Calculated properties

* diamond cubic Si (Fd-3m, #227), aluminum-indium pair (Al_Si–In_Si), net spin 0 μB at charge 0 and 1 μB at charge -1: HSE06 hybrid DFT (remark: from an extrapolated curve; such barriers missed their lab check, and real ones can be far lower) classical capture barrier from the configuration-coordinate curves (electron capture at charge 0) 0.05 eV
* NbN (Fm-3m), under a constant hydrostatic pressure of 8 GPa, in tension along [111], other stresses relaxed, stress and strain counted from the hydrostatic state: DFT (PBEsol) (remark: in r2SCAN the structure is unstable, or nearly so, even before it's strained) true tensile stress (at 42.5% tensile strain) 105.6 GPa, true tensile stress (at 45% tensile strain) 108.6 GPa, true tensile stress (at 47.5% tensile strain) 110.6 GPa, true tensile stress (at 50% tensile strain) 111.8 GPa, true tensile stress (at 52.5% tensile strain) 112.3 GPa, true tensile stress (at 55% tensile strain) 112.0 GPa
* anatase TiO2(001) with 5.5 HBr per nm² adsorbed on the clean surface, reaction HBr(g) → HBr(surface, split or whole), 1.28 nm² cell: RPBE//r2SCAN+rVV10 (remark: not checked against measurements; a rebuilt layer, which a real surface needn't reach; the starting surface has a lower form) mean reaction energy (from zero up to this coverage) -0.72 eV, mean reaction energy (from 3.1 per nm² up to this coverage) -0.03 eV
* rutile SnO2 (P42/mnm, #136), yttrium substitutional on tin, charge 0, spin 1/2, about Cs symmetry, nucleus: Sn with 6 O at 2.03 to 2.08 Å, 4.96 Å from the atom with the most spin, mean of 2 alike: HSE06 hybrid DFT (remark: the isotropic part lacks core polarization) principal ¹¹⁹Sn hyperfine value (smallest in size) 11.0 MHz, principal ¹¹⁹Sn hyperfine value (middle in size) 13.1 MHz, principal ¹¹⁹Sn hyperfine value (largest in size) 13.2 MHz
* polar Pca2₁ Hf0.5Zr0.5O2 with cation-site fractions of 6.25% Sr and 12.5% Ta, stress-free, one quasi-random Hf13Zr13Ta4Sr2O64 cell, uniform polarization reversal through the tetragonal structure: r2SCAN+rVV10 volume per cation site (at the transition state) 33.92 Å³, calculated band gap (at the transition state) 4.1 eV
* (110)-oriented germanium in which every top surface atom carries one F atom, etch step (*Ge)(*GeF)GeF2 + HF(g) → (*Ge)GeF3 + *GeHF (HF breaking the Ge-Ge chain bond; once the site has reacted with 1 F2), 1.36 nm² cell: HSE06-D3(BJ)//r2SCAN+rVV10 with a ωB97M-V cluster correction (remark: r2SCAN+rVV10 missed its lab check on barriers) activation barrier (from the adsorbed state) 1.62 eV, transition-state energy (relative to the separated reactants) 1.22 eV, reverse barrier 1.70 eV
* a free-standing (10-10) film of 6 cation layers cut from wurtzite (P63mc) ZnO, 2×1 cell, bare, doped with 1 Mg for Zn per 34 Å² cell, dopants in the middle layers: PBEsol on r2SCAN+rVV10 geometries (remark: not checked against measurements) solution energy (taking up rock-salt MgO and giving off wurtzite ZnO) 0.192 eV per Mg, magnitude of the change on doping in the vacuum-level step 0.01 eV
* amorphous Ga-Zn oxide (Ga:Zn = 1:2), Zn atom (neighbours O at 1.93, 1.93 and 1.99 Å; H at 1.70 Å; nearest metal Ga at 2.95 Å; 1.7 Å from the defect) at interstitial H (charge -1; as H on metal; nearest metals Zn at 1.7 Å, Ga at 1.7 Å, Ga at 2.7 Å, Zn at 2.8 Å and Zn at 3.1 Å): HSE06 on r2SCAN geometries (remark: such values missed their lab check; a learned potential made the glass; usually not the lowest form at this charge) quadrupole coupling C_Q of ⁶⁷Zn 15.3 MHz, field-gradient asymmetry η 0.67
* Mg-substituted wurtzite ZnS (41.7% cation-site substitution), stress-free, one quasi-random Zn28Mg20S48 cell, uniform polarization reversal through the layered hexagonal structure: DFT (PBEsol) (remark: the same calculation in r2SCAN+rVV10 missed its lab check; real films switch at far lower fields) intrinsic coercive field from the path's steepest slope (forward) 26.9 MV/cm, intrinsic coercive field from the path's steepest slope (backward) 27.0 MV/cm
* CaF2 (Fm-3m), interstitial N, in the lowest form on its migration path: DFT (PBEsol) (remark: the supercell may bias an open shell's anisotropy; not checked against measurements) lowest principal value of the elastic dipole (positive if it expands the crystal) (charge +1, Fermi level at the valence band top) 3.8 eV, middle principal value of the elastic dipole (positive if it expands the crystal) (charge +1, Fermi level at the valence band top) 7.7 eV, highest principal value of the elastic dipole (positive if it expands the crystal) (charge +1, Fermi level at the valence band top) 7.7 eV
* bixbyite In2O3, magnesium-molybdenum pair (Mg_In–Mo_In), in its lowest form at each charge: r2SCAN meta-GGA (remark: not checked against measurements) lowest principal value of the elastic dipole (positive if it expands the crystal) (charge +2, Fermi level at the valence band top) -6.9 eV, middle principal value of the elastic dipole (positive if it expands the crystal) (charge +2, Fermi level at the valence band top) -6.4 eV, highest principal value of the elastic dipole (positive if it expands the crystal) (charge +2, Fermi level at the valence band top) -5.7 eV
* Ta2C (P-3m1, #164), osmium substitutional on tantalum, rich limits set by the pure elements or spontaneous vacancies, ignoring other compounds: r2SCAN meta-GGA (remark: not checked against measurements) solution energy (Ta-rich, Os from bulk Os) 2.03 eV, solution energy (C-rich, Os from bulk Os) 0.93 eV
* HfZrO4 (Pc), La on Zr's site next to N on O's site, polar orthorhombic phase, Hf and Zr in alternate (001) planes, charge +1, spin 1/2, on the O site with 2 Hf and 2 Zr at a mean 2.19 Å, about C1 symmetry, nucleus: N with 1 O at 1.35 Å, 1 Hf at 2.14 Å, 1 Zr at 2.17 Å and 1 La at 2.67 Å, part of the defect and with the most spin: DD-PBE0 on HSE06 geometries isotropic ¹⁴N hyperfine coupling a 22.7 MHz, axial ¹⁴N hyperfine coupling b (A∥ = a + 2b) 35.1 MHz, quadrupole coupling eQVzz/h of ¹⁴N -6.05 MHz, net spin on the atom (in its Voronoi cell) 0.657 electrons
* α-Al2O3 (R-3c), Mg on Al's site next to N on O's site, charge +1, spin 1/2, about C1 symmetry, nucleus: O with 4 Al at 1.84 to 2.01 Å, 2.59 Å from the atom with the most spin: PBEsol on HSE06 geometries isotropic ¹⁷O hyperfine coupling a -9.77 MHz, axial ¹⁷O hyperfine coupling b (A∥ = a + 2b) -9.35 MHz, quadrupole coupling eQVzz/h of ¹⁷O 1.84 MHz, net spin on the atom (in its Voronoi cell) 0.055 electrons
* Zn2SnO4 (P4122):Si_Sn 12.5%, 1.5×10²¹ cm⁻³, periodic array of neutral dopants, at the undoped r2SCAN lattice, no spin-orbit coupling: LAK on r2SCAN geometries (remark: not checked against measurements) shift on doping of the lowest level into which the valence band edge splits 0.002 eV, spectral weight of the lowest level into which the valence band edge splits 74 %, shift on doping of the second-lowest level into which the valence band edge splits 0.135 eV, spectral weight of the second-lowest level into which the valence band edge splits 21 %
* (Zn, Hf)-codoped w-AlN with Zn on 8.33% and Hf on 8.33% of cation sites, (0001) film at +2% biaxial strain, one quasi-random Al40Zn4Hf4N48 cell: r2SCAN+rVV10 mean Bader charge of Hf 2.35 e
* CH4 adsorbed on InP(100)-(2×2), ending in P dimers with one H each, coverage 0.72 per nm², intact: RPBE-D3//r2SCAN+rVV10 (remark: not checked against measurements) adsorption energy (negative if bound) -0.20 eV
* polar Pca2₁ HfO2 with cation-site fractions of 6.25% Y and 6.25% Nb, (001) film at +2% biaxial strain, one quasi-random Hf28Y2Nb2O64 cell, uniform polarization reversal with the polar and spacer layers swapping roles: HSE06 on r2SCAN+rVV10 geometries (remark: not checked against measurements; the path passes a structure below both polar states; may be too low, as this method's own top may lie elsewhere) switching barrier 3.5 meV per formula unit
* amorphous phase of In-Ga-Zn-O with 1:2:1 cation stoichiometry, Ga atom (bonded to 5 O at 1.83 to 2.08 Å), defect-free, quenched sample 6: r2SCAN meta-GGA (remark: such values missed their lab check; a learned potential made the glass) quadrupole coupling C_Q of ⁷¹Ga -19.4 MHz, field-gradient asymmetry η 0.81
* hydroxyl-terminated monoclinic HfO2(-111) with 2.3 terminal and 2.3 bridged OH per nm², band of the C-H stretch of CH2 bonded to C and Ga (mixed with the C-H stretch of CH3 bonded to C; the higher in wavenumber of 2 such; one mode per cell) at the reacting site after the step O-H* + GaEt3 → O-GaEt2* + C2H6, 1.3 nm² cell: r2SCAN+rVV10 (remark: such values missed their lab check in r2SCAN+rVV10; the product may have lower forms) harmonic wavenumber 3023 cm-1, anharmonic wavenumber (Morse estimate) 2888 cm-1, harmonic wavenumber with D in place of H 2225 cm-1
* wurtzite ZnO (P63mc), Cu on Zn's site next to Ga on Zn's site, charge +1, spin 1/2, about C1 symmetry, nucleus: O with 1 Cu at 1.92 Å and 3 Zn at 1.95 to 2.00 Å, 1.92 Å from the atom with the most spin: r2SCAN on HSE06 geometries quadrupole coupling eQVzz/h of ¹⁷O -1.19 MHz, net spin on the atom (in its Voronoi cell) 0.072 electrons
* HfC (Fm-3m, #225), in shear on (111) along [11-2], other stresses relaxed: r2SCAN meta-GGA strain energy (at 1.4% shear strain) 1.6 meV/atom, strain energy (at 3.5% shear strain) 9.8 meV/atom, strain energy (at 7% shear strain) 39.5 meV/atom, strain energy (at 10.5% shear strain) 88.8 meV/atom, strain energy (at 14% shear strain) 156.8 meV/atom, strain energy (at 17.5% shear strain) 242.2 meV/atom
* pristine Ru(0001), band of the bend of CH bonded to two C and two Ru (mixed with the skeletal bend at CH bonded to two C and two Ru; bend of CH bonded to two C and Ru; the lower in wavenumber of 2 such; one mode per cell) at the reacting site after the step RuCp2 → Ru(C5H5)* + C5H5*, 1.0 nm² cell: r2SCAN+rVV10 (remark: not checked against measurements; the product may have lower forms) infrared intensity (per cell, field normal to the surface) 0.2 km/mol
* α-cristobalite SiO2(101) with 4.9 OCH3 per nm², O atom (in HO2; bonded to O, and to C of the surface) of reacted O2 (turned into HO2 (with H from the slab, on C)), coverage 0.61 per nm²: PBEsol ΔSCF on r2SCAN+rVV10 geometries (remark: its lab check passed, but had no case like this; other products may be lower; less sure, as electrons probably drifted into a level that the hole pulls down) core-level O 1s binding energy (from the vacuum level of the adsorbate-free surface, calibrated to one measured line) 538.82 eV, core-level O 1s binding-energy shift (relative to the substrate's own line) 1.96 eV